With DFT-r2SCAN, we obtain for a Ga atom (bonded to 4 O at 1.78 to 1.89 Å) in Ga-Zn-O in the amorphous phase (Ga:Zn at. ratio 5:1) (non-defective cell, melt-quench realization 7) (remark: such values missed their lab check; a learned potential made the glass) a ⁷¹Ga NMR quadrupolar coupling parameter C_Q of -14.3 MHz and an EFG asymmetry parameter η of 0.68.
Calculations on a Ga atom (bonded to 4 O at 1.82 to 1.91 Å) in In-Ga-O in the amorphous phase (In:Ga at. ratio 1:5) (non-defective cell, melt-quench realization 5) with DFT-r2SCAN (remark: such values missed their lab check; a learned potential made the glass) yield a ⁷¹Ga NMR quadrupolar coupling parameter C_Q of 16.2 MHz and an EFG asymmetry parameter η of 0.87.
With DFT-r2SCAN, we obtain for a Ga atom (bonded to 4 O; 3.29 Å from the defect) at interstitial H (charge -1; as a hydroxyl; nearest metals Zn at 2.4 Å, Ga at 2.4 Å, Zn at 2.4 Å, Zn at 2.7 Å and Ga at 3.1 Å) in amorphous In-Ga-Zn oxide (In:Ga:Zn = 2:1:3) (remark: such values missed their lab check; a learned potential made the glass; it may ionize in a larger cell; metals trap two of the electrons, and in HSE06 such forms are almost never as stable as charge +1; the sign means little, as η is near 1) a ⁷¹Ga NMR quadrupolar coupling parameter C_Q of 7.4 MHz and an EFG asymmetry parameter η of 0.92.
With DFT-r2SCAN, we obtain for a Ga atom (bonded to 5 O; to 4 O without the defect; 3.92 Å from the defect) at an O vacancy with one H 2.5 Å away (charge -1; as H on metal; the missing O was bonded to 2 Ga and 2 Zn; the metals nearest to the vacant site are Zn at 1.6 Å, Ga at 2.1 Å, Ga at 2.2 Å, Zn at 2.4 Å and Ga at 3.6 Å) in Ga-Zn-O in the amorphous phase (Ga:Zn at. ratio 2:1) (remark: such values missed their lab check; a learned potential made the glass; metals trap two of the electrons) a ⁷¹Ga NMR quadrupolar coupling parameter C_Q of 13.0 MHz and an EFG asymmetry parameter η of 0.88.